Computed values

formula, space group, theory, result
WMo2C3, P-6m2, r²SCAN, volume 10.4 Å³ per atom
AlGaN2, P3m1, r²SCAN, lowest optical phonon at the zone centre (negative if imaginary) 191.3 cm⁻¹